Calculated properties

HSE gives N on O's site next to Si on Hf's site in HfZrO4 in Pc (polar orthorhombic phase, Hf and Zr in alternate (001) planes, charge +2, spin 1/2, on the O site with 2 Hf and 2 Zr at a mean 2.19 Å, about C1 symmetry, nucleus: Si with 3 O at 1.64 to 1.66 Å and 1 N at 1.81 Å, part of the defect, 1.81 Å from the atom with the most spin) a site spin magnetisation (Voronoi-cell integration) of -0.001 electrons, a s-orbital spin population in the atom's PAW sphere of -0.003 electrons, an atomic p spin population ρp (PAW sphere) of -0.005 electrons and a Nd↑ − Nd↓ in the atom's PAW sphere of 0.003 electrons.

RPBE on rescaled r2SCAN geometries gives S trapped at a vacancy of Si in MoSi2 in I4/mmm (S next to 5 Mo and 9 Si) (remark: not checked against measurements) a ZPE-uncorrected E_bind(S_i–vacancy) with attraction taken as positive of 6.67 eV and a vacancy trap binding energy for the sulfur interstitial (attraction positive, r2SCAN ZPVE included) of 6.69 eV.

collision theory for hard spheres 5 Å across gives the homogeneous gas reaction in which GaH2F and BH3 swap ligands to yield GaH3 and BH2F (remark: not checked against measurements; no saddle was found, and the real rate may be far lower) a log10 of an upper bound on the high-pressure-limit rate coefficient in cm³ molecule⁻¹ s⁻¹ at 100 °C of -9.2, a log10 of an upper bound on the high-pressure-limit rate coefficient in cm³ molecule⁻¹ s⁻¹ at 200 °C of -9.1, a log10 of an upper bound on the high-pressure-limit rate coefficient in cm³ molecule⁻¹ s⁻¹ at 300 °C of -9.1 and a log10 of an upper bound on the high-pressure-limit rate coefficient in cm³ molecule⁻¹ s⁻¹ at 400 °C of -9.1.

r2SCAN+rVV10 gives the band of the antisymmetric O-H stretch of hydrogen-bonded OH2 bonded to La (one mode per cell) at the reacting site before the step La-O-H* + HfCl4 → La-O-HfCl3* + HCl (earlier: LaCp3 binds at O-H and loses Cp as CpH, then H2O replaces the grafted group's Cp with OH, releasing CpH (twice)) on α-cristobalite SiO2(101) with a single-silanol density of 4.9 nm⁻² (1.6 nm² surface cell) (remark: not checked against measurements; other bonds also changed, which the equation doesn't show) an absolute IR intensity A per cell (E-field perpendicular to the surface) of 4.8 km/mol.